GaAl3P4 (P-43m), Sc on Ga's site, an ordered alloy
functional: DFT-r2SCAN
Bader charge of the Sc atom (defect charge 0): 1.73 e